{"compound": "MgCd₂Se₂S", "space_group": "Cc, #9", "method": "DFT-r2SCAN", "formation energy [eV atom⁻¹]": -1.02}
{"compound": "Hf₂SnO₅", "space_group": "Pmmn, #59", "method": "DFT-r2SCAN", "formation energy [eV atom⁻¹]": -2.97}
{"compound": "OsMo7Se16", "space_group": "Cm", "method": "optB88-vdW", "formation energy [eV atom⁻¹]": -0.56}
{"compound": "ordered Ge₀.₁₂₅Si₀.₈₇₅", "space_group": "P4̄3m, #215", "method": "DFT-r2SCAN", "formation energy [eV atom⁻¹]": 0.00}
{"compound": "Sr2AgO3", "space_group": "Immm", "method": "r2SCANh", "formation energy [eV atom⁻¹]": -2.08}
{"compound": "ordered Ca₇Cd₀.₅Zn₀.₅O₈", "space_group": "P4/mmm, #123", "method": "DFT-HSE06", "formation energy [eV atom⁻¹]": -2.76}
{"compound": "Cu₂MgSnTe₄", "space_group": "I4̄, #82", "method": "DFT-r2SCAN", "formation energy [eV atom⁻¹]": -0.38}
{"compound": "IrSb₁₆Si₁₅Te₄₈", "space_group": "P1, #1", "method": "r2SCAN+rVV10", "formation energy [eV atom⁻¹]": -0.13}